{"compound": "Cr2NiS4", "space_group": "C2/m, monoclinic", "method": "r2SCAN and PBEsol+U", "highest polar LO phonon frequency [1/cm]": 386}
{"compound": "orthorhombic-I ZrO2", "space_group": "Pbca, orthorhombic", "method": "DFT-r2SCAN", "average energy of the polar longitudinal-optic modes [meV]": 81}